Formula & System & Theory & r(Cl-Si) at the TS, bond formed [Å] & r(Si-F) at the TS, bond formed [Å] & Si-Cl separation at the saddle point (bond broken in the reaction) [Å] & F-Si separation at the saddle point (bond broken in the reaction) [Å] & Lower bound on the imaginary frequency of the transition state [cm⁻¹] \\
\hline
SiO$_{2}$(101) (α-cristobalite) with 4.9 F nm⁻² & ligand transfer F* + SiCl(CH3)3 → Cl* + SiF(CH3)3, which hands Cl to a top Si atom (originally bonded to 3 O and 1 F), 1.63 nm² surface cell & r2SCAN+rVV10 & 2.39 & 2.02 & 2.60 & 1.69 & 136 \\